DFT results

1. pristine C54 TiSi2(001), surface Si atom (bonded to 2 Si and 4 Ti, and to C of the adsorbate; 0.2 Å above the adsorbate-free surface's top heavy atom) beside reacted InMe3 (split into C2H6In (on Si and Ti) and CH3 (on Si)), coverage 0.64 per nm²: RPBE ΔSCF on r2SCAN+rVV10 geometries (remark: its lab check passed, but had no case like this; the thin slab distorts; the surface is metastable, as it has a lower form; other products may be lower) core-level Si 2p3/2 binding energy (from the Fermi level, calibrated to one measured line) 99.42 eV, core-level Si 2p3/2 binding-energy shift (relative to the substrate's own line) 0.34 eV
2. amorphous Si3N4 surface with 4.3 NH2 nm⁻² and 4.3 NH nm⁻², reaction N-H* + AlMe2(OiPr) → N-AlMe(OiPr)* + CH4 (AlMe2(OiPr) = isopropoxodimethylaluminium), 1.16 nm² cell, gas at 10 Pa: transition-state theory on ωB97M-V//r2SCAN+rVV10 (remark: r2SCAN+rVV10 missed its lab check on sticking probabilities; its edge-sharing tetrahedra may be unusually reactive; one patch of a glass that a learned potential made; the slab has a lower form; with estimated vibrations) log10 of the rate constant of the reaction from the adsorbed state in s⁻¹ (250 °C) -1.0
3. Al1 Sc1 (Pm-3m, no. 221), random substitution of scandium by aluminum, 6.1 per 100 lattice sites, or 12% of the Sc sites: PBEsol (remark: many defects may have changed form on relaxing; a cell changed shape, which a film might not allow) density of states at the Fermi level 0.54 states/(eV atom)
4. amorphous 4:1:1 indium-gallium-zinc oxide, Ga atom (bonded to 4 O; 3.94 Å from the defect) at an O vacancy holding two H (charge +2; as one H on metal and a hydroxyl; the missing O was bonded to 3 In and 1 Ga; nearest metals In at 2.2 Å, In at 2.2 Å, In at 2.3 Å, Ga at 2.4 Å and In at 3.1 Å): r²SCAN (remark: such values missed their lab check; a learned potential made the glass) quadrupole coupling C_Q of ⁷¹Ga 12.9 MHz, field-gradient asymmetry η 0.73
5. near-interface trivalent silicon (two Si back bonds, one O back bond), SiO2 on Si(001), 1.2 Å into the Si from interface 1, total charge 0, reaction: Si• + H2O → Si-OH + H: HSE06 (remark: one path at one site in one model; the released atom ends up bonded, not free; an end point may not be fully relaxed; the path dips below its start; not checked against measurements) reaction energy (final less initial state) -0.65 eV
6. isolated neutral Ni–Br diatomic system, lowest electronic state found, head-on collision, by centre-of-mass energy: scalar-relativistic PBE0 (remark: not checked against measurements) distance of closest approach (at 1 eV) 1.650 Å, distance of closest approach (at 3 eV) 1.581 Å, distance of closest approach (at 10 eV) 1.435 Å, distance of closest approach (at 30 eV) 1.240 Å, distance of closest approach (at 100 eV) 0.999 Å, distance of closest approach (at 300 eV) 0.795 Å
7. isomerization of the cyclic adsorbate cyclo[C(CH2CH3)(O)CHCHCHCH]* to ring-opened CH3CH2C(O)CHCHCHCH* on Rh(111): rev-vdW-DF2 C-C distance in the transition state (breaking bond) 2.11 Å, magnitude of the transition state's imaginary frequency (rigid slab) 433 cm-1, net Bader charge on the adsorbate in the transition state -0.47 e, zero-point correction to the forward barrier -0.06 eV
8. the gas-phase dissociation AuMe⁺ → Au⁺ + CH3: ωB97M-V//ωB97X-D3(BJ) (remark: not checked against measurements; unsure, as CCSD(T) disagrees) dissociation energy at 0 K 2.22 eV
9. H/Ge(110) surface, H-covered everywhere but the reaction site, reaction Si4H10(g) → Si2H5* + Si2H5* (dissociative adsorption) at two bonded surface atoms (bare Ge and bare Ge), 1.36 nm² cell: transition-state theory on HSE06-D3(BJ)//r2SCAN+rVV10 with a ωB97M-V cluster correction (remark: r2SCAN+rVV10 missed its lab check on barriers) log10 of the rate constant of crossing the barrier in s⁻¹ (from the adsorbed state, 300 °C) 3.6, log10 of the rate constant of crossing the barrier in s⁻¹ (from the adsorbed state, 400 °C) 4.9, log10 of the rate constant of crossing the barrier in s⁻¹ (from the adsorbed state, 500 °C) 5.9
10. Mn substituting for Si at the (011) twin boundary in MnP-type NiSi, one solute atom per 0.66 nm²: PBEsol (remark: not checked against measurements) Rice-Wang change in the work of separation per solute atom (negative if embrittling) (solute at its most stable site on either fracture surface) -0.42 eV
11. H2O2-mediated oxidation of the SiGe model compound GeH(SiH3)F–H at the Ge–H bond in water, 3 further explicit waters, etchant at 1 mol/L, multistep oxidation: LC-ωPBE-D3(BJ)/SMD//B3LYP-D4 (remark: this method missed its lab check; ωB97M-V's barriers for Ge and SiGe are far above those from measured etch rates) Gibbs energy barrier at 25 °C (largest rise from the reactants or any minimum reached first) 161.4 kJ/mol, log10 of the Eyring rate per bond in s⁻¹ (25 °C, 1 mol/L of etchant) -15.5
12. perovskite SrTiO3 with 1 Zn for Ti and 2 La for Sr in 4 formula units, lowest arrangement found, stress-free, space group P1, pseudocubic axes a ≤ b ≤ c: r2SCAN+rVV10 (remark: not checked against measurements; the cell is polar, so this may be a frozen ferroelectric's response; omits the quantum motion that keeps real SrTiO3 non-polar; includes local shifts around the defects) ionic polarization from formal charges 11.9 μC/cm²